{"compound": "OH-terminated α-cristobalite SiO2(101), 4.9 single SiOH/nm²", "system": "reaction O-HfCl3* + O → O-HfOCl2* + Cl (ligand's substitution by a radical; following O-H* + HfCl4 → O-HfCl3* + HCl; the grafted Hf is bonded to one O and one OH of the surface), 1.63 nm² cell", "method": "r2SCAN+rVV10", "length of the new Hf-O bond in the product [Å]": 1.97}
{"compound": "amorphous HfO2 with 6.7 OH per nm²", "system": "reaction OH* + PhCOOH → C7H5O2* + H2O (PhCOOH = benzoic acid), 1.19 nm² cell", "method": "r2SCAN+rVV10", "remark": "one patch of a glass that a learned potential made; other bonds change too", "length of the new Hf-O bond in the product [Å]": 2.26}
{"compound": "hydroxylated α-Al2O3(0001) surface (15.3 bridging OH nm⁻²)", "system": "reaction O-HfCl3* + H2O → O-HfCl2(OH)* + HCl (co-reactant's ligand exchange; following O-H* + HfCl4 → O-HfCl3* + HCl; the grafted Hf is bonded to one O and two OH of the surface), 1.37 nm² cell", "method": "r2SCAN+rVV10", "length of the new Hf-O bond in the product [Å]": 1.97}
{"compound": "model native oxide of W: a-WO3, 4.1 OH nm⁻²", "system": "reaction O-H* + HfCp2Cl2 → O-Hf(C5H5)2Cl* + HCl (HfCp2Cl2 = dichlorobis(cyclopentadienyl)hafnium), 1.46 nm² cell", "method": "r2SCAN+rVV10", "remark": "a structure isn't fully relaxed; one patch of a glass that a learned potential made", "length of the new Hf-O bond in the product [Å]": 2.07}
{"compound": "hydroxylated monoclinic ZrO2(-111) with 4.5 bridging OH/nm²", "system": "reaction O-Hf(C5H5)(NMe2)2* + H2O → O-Hf(C5H5)(NMe2)(OH)* + HNMe2 (co-reactant's ligand exchange; following O-H* + HfCp(NMe2)3 → O-Hf(C5H5)(NMe2)2* + HNMe2; the grafted Hf is bonded to two O of the surface), 1.33 nm² cell", "method": "r2SCAN+rVV10", "length of the new Hf-O bond in the product [Å]": 2.11}
{"compound": "model native oxide of Cu: Cu2O(100), bridging OH coverage 5.6 per nm²", "system": "reaction HfCl4 → HfCl3* + Cl* (with one of the surface's OH pulled off it and onto the Hf), 1.43 nm² cell", "method": "r2SCAN+rVV10", "length of the new Hf-O bond in the product [Å]": 1.91, "length of the new Cl-Cu bond in the product [Å]": 2.17}
{"compound": "pristine anatase TiO2(101)", "system": "reaction Hf(NMe2)4 → Hf(NMe2)3* + NMe2* (dissociative adsorption), 1.16 nm² cell", "method": "r2SCAN+rVV10", "length of the new Hf-O bond in the product [Å]": 2.03, "length of the new N-Ti bond in the product [Å]": 1.91}
{"compound": "amorphous Ta2O5 with 4.7 OH per nm²", "system": "reaction HfCp2Cl2 → Hf(C5H5)2Cl* + Cl* (HfCp2Cl2 = dichlorobis(cyclopentadienyl)hafnium), 1.27 nm² cell", "method": "r2SCAN+rVV10", "remark": "one patch of a glass that a learned potential made; the slab has a lower form", "length of the new Hf-O bond in the product [Å]": 2.09, "length of the new Cl-Ta bond in the product [Å]": 2.35}
{"compound": "(0001) surface of β-Si3N4 terminated by NH2 (6.0 nm⁻²) and NH (6.0 nm⁻²)", "system": "etch step (*N)2(*NH)HfF + H2O(g) → (*N)2HfF(OH)···*NH2 (H2O adding across the Hf-N back bond (to *NH); Hf in place of the reacting Si atom; the site also has a dative bond to *NH), 1.50 nm² cell", "method": "r2SCAN+rVV10", "length of the new Hf-O bond in the product [Å]": 2.06, "length of the new N-H bond in the product [Å]": 1.02}